First-principles data

We ran DFT (r2SCAN) on Hf2Ni2AlAs (I-42d) (+2% uniaxial strain along [001], other dimensions held) (remark: doubtful) and found that its orientationally averaged effective hole mass (harmonic average) is 0.851 mₑ.

We ran LAK on Sr3AsClBr2 (P4/mmm) (-1% biaxial strain in the (001) plane) and found that its orientationally averaged effective hole mass (harmonic average) is 0.444 mₑ, its ΔE vs. the undeformed cell is 2.407 meV per atom and its mean biaxial stress (tension positive) is -1.004 GPa.

When orthorhombic Rb₃TlNa₂Li₂Te₄ (Fmm2, #42) is calculated with DFT (r2SCAN), the orientationally averaged effective hole mass (harmonic average) is 1.091 mₑ.

We ran rVV10 on orthorhombic C₄H₁₁NO₂Te (Pmn2₁, #31) and found that its orientationally averaged effective hole mass (harmonic average) is 1.403 mₑ, its arithmetic mean of the Voigt and Reuss shear moduli is 8.87 GPa, its Hill-averaged Young's modulus is 21.58 GPa and its polycrystalline Poisson's ratio ν (Hill average) is 0.216.

When γ-glycine (C₂H₅NO₂) (P3₁, #144) is calculated with HSE06+D3 (remark: doubtful), the orientationally averaged effective hole mass (harmonic average) is 5.091 mₑ.

We ran DFT (r2SCAN) on monoclinic Cd₅Be₂STe₆ (Cm, #8) and found that its orientationally averaged effective hole mass (harmonic average) is 0.291 mₑ.

When monoclinic Sr₃V₂O₈ (C2, #5) (+1.6% biaxial strain parallel to (001)) is calculated with DFT (LDA) (remark: doubtful: the differences between the cells may be largely numerical noise or rounding), the orientationally averaged effective hole mass (harmonic average) is 2.551 mₑ.

We ran DFT (r2SCAN) on tetragonal ordered Ga₀.₅Al₀.₅P₀.₅Sb₀.₅ (P4̄m2, #115) and found that its orientationally averaged effective hole mass (harmonic average) is 0.193 mₑ, its arithmetic mean of the Voigt and Reuss shear moduli is 42.02 GPa, its Hill-averaged Young's modulus is 104.7 GPa, its elastic stiffness c11 is 132.7 GPa and its elastic stiffness c12 is 23.58 GPa.

When C8H12S4 (P-1) (at 1.5 GPa) is calculated with r²SCAN+D3(BJ), the orientationally averaged effective hole mass (harmonic average) is 2.119 mₑ.

When tetragonal Sr₂NiSO₆ (I4/m, #87) is calculated with DFT (r2SCAN) (remark: doubtful), the orientationally averaged effective hole mass (harmonic average) is 1.206 mₑ.

When rhombohedral KCd₂Zn₂As₃ (R3̄m, #166) is calculated with DFT (r2SCAN) (remark: doubtful: the gap is so narrow that the bands may be inverted), the orientationally averaged effective hole mass (harmonic average) is 0.077 mₑ.

When orthorhombic Pb₂SnS₃ (Amm2, #38) (-1.5% [001] uniaxial strain) is calculated with r²SCAN+rVV10, the orientationally averaged effective hole mass (harmonic average) is 0.232 mₑ, the ΔE vs. the undeformed cell is 1.117 meV per atom and the uniaxial stress σ (positive in tension) is -0.919 GPa.

We ran rMS-RPBEl on rhombohedral Ba₂PdSe (R3̄m, #166) and found that its orientationally averaged effective hole mass (harmonic average) is 0.460 mₑ.

When monoclinic C₁₆F₈I₂ (P2₁/c, #14) is calculated with PBEsol+D3, the orientationally averaged effective hole mass (harmonic average) is 5.849 mₑ.

When monoclinic YSbSe₃ (Cc, #9) is calculated with DFT (LDA) (remark: doubtful: the gap is so narrow that the bands may be inverted), the orientationally averaged effective hole mass (harmonic average) is 0.519 mₑ.

We ran r²SCAN+rVV10 on MgSnSi2O6 (R-3) (R3 order with 75% unlike pairs) (remark: doubtful) and found that its orientationally averaged effective hole mass (harmonic average) is 0.969 mₑ.

We ran DFT (r2SCAN) on a sheet of Sb4SSeTe4 (-2% uniaxial strain along a shortest lattice vector) and found that its orientationally averaged effective hole mass (harmonic average) is 0.291 mₑ, its ΔE vs. the undeformed cell is 2.344 meV per atom and its 2D uniaxial stress σ (positive in tension) is -1.249 N/m.

We ran DFT (PBEsol) on wakefieldite (YVO₄) (+1% biaxial strain parallel to (100)) and found that its orientationally averaged effective hole mass (harmonic average) is 4.224 mₑ, its ΔE vs. the undeformed cell is 2.421 meV per atom and its mean biaxial stress (tension positive) is 3.118 GPa.

We ran DFT (PBEsol) on tetragonal ScPb₂TaO₆ (P4/mmm, #123) (remark: doubtful) and found that its orientationally averaged effective hole mass (harmonic average) is 0.487 mₑ.

When trigonal PbMn₂F₆ (P3̄1m, #162) (at the lattice parameters of PbCo₂F₆) is calculated with r²SCAN+rVV10 (remark: doubtful), the orientationally averaged effective hole mass (harmonic average) is 3.038 mₑ.

We ran r²SCAN+D3(BJ) on triclinic C₁₈H₁₂P₄ (P1̄, #2) (at p = 1 GPa) and found that its orientationally averaged effective hole mass (harmonic average) is 0.815 mₑ.

When NaAg3HfTe4 (P-43m) (+1.6% uniaxial strain along [001]) is calculated with AK13, the orientationally averaged effective hole mass (harmonic average) is 0.754 mₑ.

When Si3Ge7 (I-4m2) is calculated with DFT (PBEsol) (remark: doubtful: the gap is so narrow that the bands may be inverted), the orientationally averaged effective hole mass (harmonic average) is 0.106 mₑ.

When monoclinic ordered Al₀.₅Ga₀.₅S (Cm, #8) is calculated with mBJ, the orientationally averaged effective hole mass (harmonic average) is 0.845 mₑ.

We ran rev-vdW-DF2 on monoclinic CaGeCl₄ (C2/m, #12) (at the lattice parameters of CaSnCl₄) and found that its orientationally averaged effective hole mass (harmonic average) is 1.329 mₑ.

We ran AM05 on ScAgMo2O8 (P-3m1) (remark: doubtful) and found that its orientationally averaged effective hole mass (harmonic average) is 8.708 mₑ.

We ran DFT (PBEsol) on LiNbO3-type ZnSnO₃ (+0.75% biaxial strain parallel to (112̄0)) and found that its orientationally averaged effective hole mass (harmonic average) is 2.201 mₑ, its ΔE vs. the undeformed cell is 0.959 meV per atom and its mean biaxial stress (tension positive) is 2.063 GPa.

We ran rSCAN on BaSrO4 (C2/m) (at 12 GPa) and found that its orientationally averaged effective hole mass (harmonic average) is 2.456 mₑ.

When tetragonal CaPbTe₂ (P4/mmm, #123) (at the lattice parameters of CaSnTe₂) is calculated with DFT (PBEsol), the orientationally averaged effective hole mass (harmonic average) is 0.107 mₑ, the arithmetic mean of the Voigt and Reuss shear moduli is 25.69 GPa, the Hill-averaged Young's modulus is 65.78 GPa, the elastic stiffness c11 is 87.26 GPa, the elastic stiffness c12 is 54.76 GPa and the elastic stiffness c13 is 11.24 GPa.

When triclinic MgGaScSe₂STe (P1, #1) is calculated with DFT (PBEsol), the orientationally averaged effective hole mass (harmonic average) is 1.088 mₑ.

When 8H-SiC (-2.4% biaxial strain in (112̄0), no Poisson relaxation) is calculated with DFT (LDA), the orientationally averaged effective hole mass (harmonic average) is 0.615 mₑ, the ΔE vs. the undeformed cell is 22.75 meV per atom and the mean biaxial stress (tension positive) is -15.54 GPa. Experiment gives unstrained SiC (α, hexagonal, P63mc) a hole mass of 1 m_e.

When rhombohedral ordered Hg₀.₁₂₅Cd₀.₃₇₅Zn₀.₅Te (R3m, #160) is calculated with DFT (PBEsol), the orientationally averaged effective hole mass (harmonic average) is 0.121 mₑ.